1. trigonal Ga6P3As2Sb (space group #156): LAK (remark: doubtful: it includes the strain energy of another functional's geometry) formation energy -0.42 eV per atom
2. trigonal PtCu3Ag2 (space group #164): HSE formation energy -0.01 eV per atom
3. rhombohedral ordered Mg0.75Cd0.25Se (space group #166): BEEF-vdW formation energy -1.05 eV per atom
4. monoclinic Cu2InAlO4 (space group #10): r²SCAN formation energy -1.78 eV per atom
5. trigonal Ba2CaSe3 (space group #164): GGA-PBEsol formation energy -2.03 eV per atom
6. rhombohedral Na2AgRhCl6 (space group #146): PET-OMat-S+D3(BJ) (machine-learned potential) (remark: doubtful: it relaxed to a cell whose proportions differ from the given one's by over 8%) formation energy -1.29 eV per atom
7. triclinic Bi2Sb4O8Te (space group #2): r²SCAN+D4 formation energy -1.21 eV per atom
8. tetragonal CdZn2Ga (space group #123): GGA-PBEsol formation energy 0.09 eV per atom
9. Ba2ScAsS3O3 (space group Fmm2): r²SCAN formation energy -1.98 eV per atom
10. LuZr2N3 (space group I4/mmm): r²SCAN formation energy -2.00 eV per atom
11. hexagonal Zn3S2Se (space group #186): GGA-PBEsol formation energy -0.76 eV per atom
12. trigonal SrRu2O6 (space group #162): r²SCAN formation energy -1.58 eV per atom
13. tetragonal LaZn3Si (space group #99): MACE-MPA-0 (machine-learned potential) formation energy -0.40 eV per atom
14. rhombohedral Ga2Al3N3P2 (space group #160): HSE formation energy -0.61 eV per atom
15. rhombohedral MgCdPt2O6 (space group #146): MACE-MPA-0+D3(BJ) (machine-learned potential) formation energy -1.16 eV per atom
16. monoclinic HfZrSnSe5Te (space group #8): GGA-PBEsol (remark: doubtful: it includes the strain energy of another functional's geometry) formation energy -0.91 eV per atom
17. orthorhombic Li2MgBr2Cl2 (space group #65): WC formation energy -1.89 eV per atom
18. Ca2Sn2SiP (space group P4mm): HSE (remark: doubtful: it includes the strain energy of another functional's geometry) formation energy -0.43 eV per atom
19. orthorhombic V6AlSn (space group #38): LDA formation energy -0.10 eV per atom
20. tetragonal ordered CdS0.75Te0.25 (space group #115): SCAN (remark: doubtful: it includes the strain energy of another functional's geometry) formation energy -0.67 eV per atom
21. tetragonal LaScP2 (space group #123): HSE formation energy -1.55 eV per atom
22. hexagonal ordered Zr0.5Hf0.5N (space group #187): GGA-PBEsol formation energy -1.94 eV per atom
23. monoclinic NbZn (space group #11): r²SCAN-L (remark: doubtful: it includes the strain energy of another functional's geometry) formation energy -0.05 eV per atom
24. tetragonal Y2RhNi (space group #123): RPA@r²SCAN (remark: doubtful: it includes the strain energy of another functional's geometry) formation energy -0.60 eV per atom
25. elpasolite (NaK2AlF6): PET-MAD-S 1.6+D3(BJ) (machine-learned potential) formation energy -3.54 eV per atom
26. Cd4ZnS4Se (space group R3m): PET-MAD-S 1.6 (machine-learned potential) formation energy -0.84 eV per atom
27. Nb2S5 (space group C2/c): GGA-PBEsol formation energy -0.80 eV per atom
28. SrAg2GaZn (space group Imm2): r²SCAN+D3(BJ) formation energy -0.24 eV per atom
29. MgCdSn2P4 (space group I-4): r²SCAN formation energy -0.29 eV per atom
30. NaSnAs (space group P3m1): MS2 formation energy -0.34 eV per atom
31. Ti2SiSb3 (space group P-4m2): SevenNet-l3i5 (machine-learned potential) formation energy -0.41 eV per atom
32. monoclinic Ag4Au2TaNbSe7S (space group #6): GGA-PBEsol formation energy -0.37 eV per atom